First-principles data

the Zn6AgPd2(10-10) surface (space group #189) (t_film = 19.2 Å) was studied in PBEsol, where its work function equals 4.70 eV. A (0001) film of RuIr2Co2 (about 10 Å thick (on the ordered crystal's own axes), with Cu for the outermost Ir) was studied in LDA, where its work function equals 4.77 eV. the ordered Ba0.5Sr0.5Ge(010) surface (space group #26) (t_film = 12.5 Å) was studied in r2SCAN, where its work function equals 2.50 eV. the InZn2La2(100) surface (space group #127) (t_film = 10.8 Å) was studied in HSE06, where its work function equals 2.74 eV. the Bi3Ba(111) surface (space group #221) (t_film = 5.8 Å) was studied in r2SCAN (remark: doubtful), where its work function equals 3.18 eV. the CuRu4Ti5(101) surface (space group #83) (t_film = 11.1 Å) was studied in r2SCAN, where its work function equals 3.48 eV. Within r²SCAN+SOC, the SnZn2Mg3(110) surface (space group #123) (t_film = 4.7 Å) is found to have a work function of 3.79 eV. A (110) slab of ZnCu2Au (~9 Å slab cut parallel to {101} of the tetragonal parent structure, with Ag occupying the outermost Au sites) was studied in PBEsol, where its work function equals 4.76 eV. the Ni7Pt3(110) surface (space group #25) (t_film = 8.4 Å) was studied in r2SCAN, where its work function equals 5.02 eV. the AlCuAgTi(110) surface (space group #99) (t_film = 8.0 Å) was studied in LDA, where its work function equals 4.33 eV. Within r2SCAN, the GaPd2La(11-20) surface (space group #194) (t_film = 11.0 Å) is found to have a work function of 3.51 eV. Within r²SCAN+D3(BJ), the beta-RbCO2(010) surface (t_film = 5.6 Å) is found to have a work function of 3.61 eV. Within BEEF-vdW, the GaIn2Sr4(10-11) surface (space group #166) (t_film = 9.5 Å) is found to have a work function of 2.94 eV. The (111) surface of Co3Pd (space group Pm-3m) (8.3 Å film) was studied in r2SCAN, where its work function equals 4.89 eV. Within PBEsol+SOC, the CeLi3Sb2(10-10) surface (space group #164) (t_film = 7.9 Å) is found to have a work function of 3.47 eV. the AgAu4(110) surface (space group #12) (t_film = 10.3 Å) was studied in r2SCAN, where its work function equals 4.83 eV.